Simulation summary

At the r2SCAN on HSE06 geometries level, the germanium–hafnium complex (GeZr–HfZr) in baddeleyite (ZrO2) (charge -1, spin 1/2, about C1 symmetry, nucleus: O with 1 Ge at 1.84 Å and 2 Zr at 2.10 to 2.18 Å, 1.84 Å from the atom with the most spin) (remark: this charge is never the stable one; in a test radical the isotropic part was over 25% off the all-electron value) shows an isotropic ¹⁷O hyperfine constant A_iso of -63.1 MHz and a ¹⁷O dipolar hyperfine coupling T (A∥ = a_iso + 2T) of -12.8 MHz.